Lu₂NiSn₆ (space group Cmmm) by r2SCAN -> absorption of a small sphere in water (400 to 700 nm) 13 μm²/μm³, absorption of a small sphere in water (700 to 1350 nm) 4.0 μm²/μm³
CaPd₈Zn₄ (space group I4/mmm) by r2SCAN -> absorption of a small sphere in water (400 to 700 nm) 18 μm²/μm³, absorption of a small sphere in water (700 to 1350 nm) 5.9 μm²/μm³
TaPtCu (space group Imm2) by r2SCAN -> absorption of a small sphere in water (400 to 700 nm) 12 μm²/μm³, absorption of a small sphere in water (700 to 1350 nm) 4.6 μm²/μm³
Tc₂N (space group P6₃/mmc) by r2SCAN -> absorption of a small sphere in water (400 to 700 nm) 7.0 μm²/μm³, absorption of a small sphere in water (700 to 1350 nm) 4.0 μm²/μm³